First-principles data

bare C54-TiSi$_2$(001) surface relative to amorphous HfO$_2$ (OH density 6.7 nm⁻²), initial uptake of tetrakis(dimethylamido)hafnium after the inhibitor trimethoxy(propyl)silane (100 Pa; a layer with a one-molecule gap in each cell wherever it stays), precursor pressure at the surface 10 Pa
functional: transition-state theory on optB88-vdW//r2SCAN+rVV10 (no better than guessing on published processes)
remark: r2SCAN+rVV10 missed its lab check on sticking probabilities; first steps on ideal surfaces, not a film's selectivity; one patch of a glass that a learned potential made; the limits are for a further step that takes 1 s or no time; the slab has a lower form; this approach missed its lab check on selectivity; uptake on TiSi2(001) is rough
lower limit of the base-10 logarithm of the rate of uptake on TiSi$_2$(001) relative to that on HfO$_2$ at 150 °C: 2.5
upper bound on log10(r_TiSi$_2$(001)/r_HfO$_2$) at 150 °C: 7.7